1. YMnFeGe2 [I-4m2], +0.75% biaxial strain in the (001) plane: DFT (LDA) magnetization M 0.54 μ_B/atom